Rb4SiSe4 (P42/nmc, no. 137); r2SCAN+rVV10; electron mass (in the ab plane) 0.34 m_e; electron mass (along c) 0.38 m_e
K4BeAs2 (R-3m, no. 166); r2SCAN+rVV10; electron mass (in the ab plane) 0.29 m_e; electron mass (along c) 0.30 m_e